crystal	system	method	remark	result
N dopant at the O site of amorphous In-Zn-O with cation ratio In:Zn = 5:1	at an O site originally bonded to Zn at 2.04 Å, In at 2.27 Å, In at 2.32 Å, In at 2.43 Å, In at 2.53 Å	DFT (r2SCAN)	a learned potential made the glass; not checked against measurements, and a related check on crystals missed; the RPA puts such levels lower in energy; one site in one model	transition level below conduction band (+1/-1) 0.17 eV
O interstitial in amorphous In-Ga-O (In:Ga = 1:1)	at a site where it rests at charge 0 as a peroxide ion, with O bonded to Ga at 1.93 Å, and O bonded to Ga at 1.87 Å, Ga at 1.91 Å	HISS	a learned potential made the glass; not checked against measurements, and a related check on crystals missed; a single hole may be bound too weakly; one site in one model	transition level below conduction band (0/-1) 1.07 eV; transition level below conduction band (-1/-2) 1.61 eV; transition level above valence band (0/-1) 2.54 eV; transition level above valence band (-1/-2) 2.00 eV